1. cubic Cu3Sn (space group Pm-3m): TPSS DOS near E_F (about ±0.2 eV) 0.280 states/eV per atom, Fermi velocity averaged over the Fermi surface 11.02 10⁵ m/s
2. Mg2TeF2 (space group I4/mmm): PBEsol DOS near E_F (about ±0.2 eV) 0.123 states/eV per atom, G_VRH 30.60 GPa, Hill-averaged Young's modulus 80.77 GPa, elastic constant C11 129.7 GPa, elastic constant C12 66.65 GPa, elastic constant C13 37.39 GPa
3. orthorhombic Cd2Ag3 (space group Immm): AM05 DOS near E_F (about ±0.2 eV) 0.270 states/eV per atom
4. Ru2Si (space group I4/mmm), on the lattice of Pt2Si: HSE06 DOS near E_F (about ±0.2 eV) 0.903 states/eV per atom, Fermi velocity averaged over the Fermi surface 5.583 10⁵ m/s
5. D023 Pd3In: optB86b-vdW (remark: doubtful: the average over energy may be far from the value at the Fermi level itself, and can even change the other way) DOS near E_F (about ±0.2 eV) 0.451 states/eV per atom
6. cubic InLaAg2 (space group Fm-3m): PBEsol DOS near E_F (about ±0.2 eV) 0.401 states/eV per atom, Fermi velocity averaged over the Fermi surface 6.168 10⁵ m/s
7. trigonal NiCuAl2 (space group P3m1): HSE06 DOS near E_F (about ±0.2 eV) 0.290 states/eV per atom, Fermi velocity averaged over the Fermi surface 8.159 10⁵ m/s, G_VRH 43.52 GPa, Hill-averaged Young's modulus 115.7 GPa, elastic constant C11 161.2 GPa, elastic constant C12 86.86 GPa
8. WMoO4 (space group Cmmm), -0.75% uniaxial strain along [001]: LDA DOS near E_F (about ±0.2 eV) 0.283 states/eV per atom